Mg3SeTe2 in P3m1, +1% biaxial strain in the (0001) plane, other dimensions held by DFT (PBEsol) => lowest optical phonon at the zone centre (negative if imaginary) 34.24 cm⁻¹, mean electronic relative permittivity 5.388, long-wavelength refractive index (mean over directions) 2.321
CdNiCl<sub>4</sub> in C2/m, under uniaxial strain of +2.4% in the [010] direction, other dimensions fixed by rVV10 => lowest optical phonon at the zone centre (negative if imaginary) 72.70 cm⁻¹
In4TeSeS2 in P3m1 by PBE+D3(BJ) => lowest optical phonon at the zone centre (negative if imaginary) 16.71 cm⁻¹
HfZr2TiO8 in C222, +1.6% uniaxial strain along [001] by DFT (PBEsol) => lowest optical phonon at the zone centre (negative if imaginary) 95.90 cm⁻¹
Ta<sub>4</sub>V<sub>2</sub>C<sub>3</sub>N<sub>3</sub> in P-62m by SevenNet-l3i5 (machine-learned potential) => lowest optical phonon at the zone centre (negative if imaginary) 118.0 cm⁻¹
rhombohedral perovskite potassium niobium oxide, P = 2 GPa by PW91 => lowest optical phonon at the zone centre (negative if imaginary) 185.8 cm⁻¹
lead dichloride, two-dimensional (2D) nanosheet, in-plane ε<sub>xx</sub> = ε<sub>yy</sub> = +4.5% by PET-OMat-S (machine-learned potential) => lowest optical phonon at the zone centre (negative if imaginary) 46.49 cm⁻¹
Hf3Si4N7 in Immm by PET-MAD-S 1.6 (machine-learned potential) => lowest optical phonon at the zone centre (negative if imaginary) -581.9 cm⁻¹
WC-type vanadium mononitride by DFT (PBE) => lowest optical phonon at the zone centre (negative if imaginary) 545.6 cm⁻¹
PbZnO<sub>2</sub> in P4/nmm, under biaxial strain of +1% in the (001) plane by DFT (PBEsol) => lowest optical phonon at the zone centre (negative if imaginary) -94.02 cm⁻¹
CuSbTe<sub>2</sub>O<sub>8</sub> in Pm by MACE-MPA-0 (machine-learned potential) => lowest optical phonon at the zone centre (negative if imaginary) -77.52 cm⁻¹
MgTaNbO<sub>6</sub> in P-42<sub>1</sub>m by SevenNet-l3i5+D3(BJ) (machine-learned potential) => lowest optical phonon at the zone centre (negative if imaginary) -50.39 cm⁻¹
Sc<sub>3</sub>InN<sub>4</sub> in Pm-3m by MACE-MPA-0 (machine-learned potential) => lowest optical phonon at the zone centre (negative if imaginary) 160.4 cm⁻¹
L21 Ni<sub>2</sub>MnSb by DFT (PBEsol) => lowest optical phonon at the zone centre (negative if imaginary) 131.6 cm⁻¹
WCr<sub>7</sub>N<sub>8</sub> in P3m1 by PET-OMat-S (machine-learned potential) => lowest optical phonon at the zone centre (negative if imaginary) -102.2 cm⁻¹
thallium bismuth sulfide in R-3m, under biaxial strain of -0.75% in the (0001) plane by PET-OMat-S (machine-learned potential) => lowest optical phonon at the zone centre (negative if imaginary) 37.43 cm⁻¹